First-principles data

* ordered TiIrSi0.75Ge0.25 [Pm]: r²SCAN DOS near EF (about ±0.4 eV) 0.618 states/eV per atom, alloy formation enthalpy from the Pnma parent compounds TiIrSi and TiIrGe -1.548 meV atom⁻¹
* Sr-Mg-In compound SrMg2In9 [P4/mmm], Au_{Mg}, 1 in 8: r²SCAN DOS near EF (about ±0.4 eV) 0.397 states/eV per atom